First-principles data

- Fe2Co2Ni (I4mm), (100) facet, 7.4 Å film: PBEsol magnetic moment 1.86 μB per atom
- half-Heusler ZrPdGe (F-43m), (110) facet, 4.3 Å film: HSE06 theoretical smallest direct gap 0.922 eV
- HfTi3N4 (C2/m), W_Ti (site 2 of 3), 1 in 18: r²SCAN+D3(BJ)-ATM density of states within about 0.4 eV of the Fermi level 0.388 states/eV per atom
- Fe5Ir7 (Cmmm): HSEsol (remark: not the ground state) density of states within about 0.4 eV of the Fermi level 0.563 states/eV per atom, spin polarisation near the Fermi level -3.32 %, largest spin moment on one atom 3.509 μB
- PdNi (C2/m), (001) facet, 13.0 Å film: WC work function 4.95 eV
- ScPt2Zn (P6_3/mmc), Sc_Pt^{0}, 32-atom cell: r²SCAN+SOC density of states within about 0.4 eV of the Fermi level 0.433 states/eV per atom
- CsAlSe2 (Ama2), (110) facet, 8.3 Å film: PBEsol ionization energy 5.06 eV
- Mg5Zn4 (I4/mmm), (100) facet, 8.7 Å film: HSE06 theoretical band gap 0.00 eV